Computed values

Q: What does PBEsol at r2SCAN's lattice give for a Si–Sc defect pair (SiGa–ScGa) in gallium nitride (C1 geometry, q = +1)?
A: The interatomic distance d_Si–N from the defect Si, averaged over 4 adjacent N atoms is 1.784 angstrom.